{"formula": "ordered Sn0.2Si0.8C", "sg": "R3m, no. 160", "case": "neutral V_{C} center (site 5 of 5), supercell of 30 atoms", "xc": "GGA-PBE", "mean outward shift of the defect site's first shell of neighbours [Å]": -0.097, "largest shift of a host atom [Å]": 0.162}
{"formula": "InGaN2", "sg": "P3m1", "case": "neutral In-on-Ga antisite (site 1 of 4), 48-atom cell", "xc": "GGA-PBEsol", "mean outward shift of the defect site's first shell of neighbours [Å]": 0.161, "largest shift of a host atom [Å]": 0.165}
{"formula": "ordered AlP0.375As0.625", "sg": "Cm, no. 8", "case": "neutral V_{Al} center (site 5 of 8), supercell of 32 atoms", "xc": "GGA-PBE", "mean outward shift of the defect site's first shell of neighbours [Å]": 0.045, "largest shift of a host atom [Å]": 0.209}
{"formula": "wurtzite copper(I) hydride", "case": "neutral V_{Cu} center, supercell of 48 atoms", "xc": "GGA-PBEsol", "mean outward shift of the defect site's first shell of neighbours [Å]": -0.110, "largest shift of a host atom [Å]": 0.346}
{"formula": "barium ditelluride", "sg": "I4/mcm, no. 140", "case": "neutral V_{Ba} center, supercell of 24 atoms", "xc": "GGA-PBEsol", "mean outward shift of the defect site's first shell of neighbours [Å]": -0.056, "largest shift of a host atom [Å]": 0.116}
{"formula": "Cd4MnTe5", "sg": "I-4, no. 82", "case": "neutral Cd_{Te} center (next to 4 Cd), supercell of 30 atoms", "xc": "GGA-PBEsol", "mean outward shift of the defect site's first shell of neighbours [Å]": 0.027, "largest shift of a host atom [Å]": 0.191}
{"formula": "ordered Ga0.5Al0.5P", "sg": "R3m, no. 160", "case": "neutral V_{P} center (next to 3 Al and 1 Ga), supercell of 28 atoms", "xc": "GGA-PBE", "mean outward shift of the defect site's first shell of neighbours [Å]": -0.183, "largest shift of a host atom [Å]": 0.205}
{"formula": "TiNbCo4", "sg": "F-43m, no. 216", "case": "neutral V_{Co} center, supercell of 24 atoms", "xc": "GGA-PBEsol", "mean outward shift of the defect site's first shell of neighbours [Å]": -0.054, "largest shift of a host atom [Å]": 0.104}
{"formula": "NiCo3Si8", "sg": "Cmmm, no. 65", "case": "neutral Co_{Si} center (next to 4 Co), supercell of 24 atoms", "xc": "GGA-PBEsol", "mean outward shift of the defect site's first shell of neighbours [Å]": -0.005, "largest shift of a host atom [Å]": 0.023}
{"formula": "Cu3TeS3Cl", "sg": "R3m, no. 160", "case": "neutral V_{Te} center, supercell of 32 atoms", "xc": "r²SCAN", "mean outward shift of the defect site's first shell of neighbours [Å]": -0.207, "largest shift of a host atom [Å]": 0.536}
{"formula": "hexagonal graphite (carbon)", "case": "neutral V_{C} center (site 2 of 2), supercell of 48 atoms", "xc": "rev-vdW-DF2", "mean outward shift of the defect site's first shell of neighbours [Å]": 0.017, "largest shift of a host atom [Å]": 0.038}
{"formula": "YSc3InN5", "sg": "Cm", "case": "neutral Sc vacancy (site 3 of 3), 30-atom cell", "xc": "GGA-PBEsol", "mean outward shift of the defect site's first shell of neighbours [Å]": 0.177, "largest shift of a host atom [Å]": 0.223}
{"formula": "Pt2Ga3", "sg": "P-3m1, no. 164", "case": "neutral V_{Ga} center (11-fold site), supercell of 30 atoms", "xc": "r²SCAN", "mean outward shift of the defect site's first shell of neighbours [Å]": -0.075, "largest shift of a host atom [Å]": 0.247}
{"formula": "Al4N3P", "sg": "Pm, no. 6", "case": "neutral N_{P} center, biaxially strained by +1.5% in the (001) plane (ordered-cell indices), supercell of 32 atoms", "xc": "GGA-PBE", "mean outward shift of the defect site's first shell of neighbours [Å]": -0.308, "largest shift of a host atom [Å]": 0.364}
{"formula": "ordered Ge0.25Si0.75O2", "sg": "C2, no. 5", "case": "neutral V_{Si} center (site 2 of 2), supercell of 24 atoms", "xc": "LDA", "mean outward shift of the defect site's first shell of neighbours [Å]": -0.293, "largest shift of a host atom [Å]": 0.727}
{"formula": "GaAl6", "sg": "C2/m, no. 12", "case": "neutral Ga_{Al} center (next to 10 Al and 2 Ga), supercell of 35 atoms", "xc": "GGA-PBEsol", "mean outward shift of the defect site's first shell of neighbours [Å]": 0.009, "largest shift of a host atom [Å]": 0.019}
{"formula": "B19 TiPt", "sg": "Pmma", "case": "neutral Ti vacancy, 32-atom cell", "xc": "r²SCAN", "mean outward shift of the defect site's first shell of neighbours [Å]": -0.061, "largest shift of a host atom [Å]": 0.309}
{"formula": "ordered AlP0.4As0.6", "sg": "R3m, no. 160", "case": "neutral V_{P} center (site 1 of 2), supercell of 40 atoms", "xc": "r²SCAN", "mean outward shift of the defect site's first shell of neighbours [Å]": -0.145, "largest shift of a host atom [Å]": 0.479}
{"formula": "Ti2TaRu3", "sg": "P4/mmm, no. 123", "case": "neutral Ru_{Ti} center, supercell of 24 atoms", "xc": "LDA", "mean outward shift of the defect site's first shell of neighbours [Å]": 0.072, "largest shift of a host atom [Å]": 0.204}
{"formula": "cubic tricesium hexafluoroaluminate", "case": "neutral V_{Cs} center (6-fold site), supercell of 40 atoms", "xc": "r²SCAN", "remark": "doubtful: the cells may differ in a second way, such as a distortion that only some of them made, so their differences needn't come from the stated change", "mean outward shift of the defect site's first shell of neighbours [Å]": -0.001, "largest shift of a host atom [Å]": 0.712}
{"formula": "CuAg7O4", "sg": "R-3m, no. 166", "case": "neutral V_{Ag} center (site 2 of 3), supercell of 24 atoms", "xc": "GGA-PBE", "mean outward shift of the defect site's first shell of neighbours [Å]": 0.191, "largest shift of a host atom [Å]": 0.191}
{"formula": "RuNiAgAl2", "sg": "I4mm, no. 107", "case": "neutral Ni_{Ru} center, supercell of 25 atoms", "xc": "GGA-PBE", "mean outward shift of the defect site's first shell of neighbours [Å]": -0.017, "largest shift of a host atom [Å]": 0.090}
{"formula": "CuBiOTe", "sg": "P4/nmm", "case": "neutral O vacancy, 32-atom cell", "xc": "GGA-PBE", "mean outward shift of the defect site's first shell of neighbours [Å]": -0.010, "largest shift of a host atom [Å]": 0.253}
{"formula": "scandium tantalate", "sg": "Pc, no. 7", "case": "neutral Ta_{Sc} center, supercell of 24 atoms", "xc": "GGA-PBEsol", "mean outward shift of the defect site's first shell of neighbours [Å]": -0.063, "largest shift of a host atom [Å]": 0.138}